Computed values

compound  symmetry  functional  result  experiment
zinc sulfide  P6$_{3}$mc  r2SCAN  ab-plane effective electron mass 0.21 m₀; electron effective mass along the c axis 0.19 m₀  ZnS (wurtzite, P63mc): electron mass 0.28 m_e (in the basal plane), electron mass 0.28 m_e (along c)
Cr$_{12}$Fe$_{3}$S$_{20}$  P$\bar{1}$  r2SCAN  ⟨V$_{Bader}$⟩(Fe) 10.6 Å³; ⟨V$_{Bader}$⟩(Cr) 9.7 Å³; ⟨V$_{Bader}$⟩(S) 22.2 Å³  -
CoPdIrO6  P-31c  r2SCAN+U  volume per atom 10.7 A^3/atom  -
Ca$_{6}$MoO$_{8}$  I4/mmm  r2SCAN+U  bulk modulus B 111 GPa  -
Cl$_{3}$Cu$_{3}$P$_{8}$S$_{6}$  Pnma  r2SCAN + spin-orbit coupling  spin splitting of the valence band 0.00 meV; valence-band spin-splitting constant 0.00 eV Å; conduction-electron spin splitting 0.00 meV; coefficient α of the linear-in-k spin splitting in the conduction band 0.00 eV Å  -
Ca$_{2}$GeP$_{3}$Rh$_{4}$  P$\bar{4}$m2  r2SCAN  ε$_{2}$^inter(0.5 eV) 62; ε$_{2}$^inter(0.75 eV) 52; ε$_{2}$^inter(1 eV) 40; ε$_{2}$^inter(1.25 eV) 30; ε$_{2}$^inter(1.5 eV) 23; ε$_{2}$^inter(2 eV) 13  -
Ag3SnF7  Cm  r2SCAN  G 9.8 GPa; Young's modulus (Y) 27.9 GPa; Poisson ratio (ν) 0.42; mass density 6.08 g/cm³; hydrostatic bulk modulus 56.3 GPa; Ranganathan–Ostoja-Starzewski anisotropy index 2.4  -
Y4SbTe3  Cmmm  r2SCAN+rVV10  stiffness matrix element C$_{11}$ 108 GPa; stiffness matrix element C$_{12}$ 15.9 GPa; stiffness matrix element C$_{13}$ 74.9 GPa; stiffness matrix element C$_{22}$ 164 GPa; stiffness matrix element C$_{23}$ 17.2 GPa; stiffness matrix element C$_{33}$ 109 GPa  -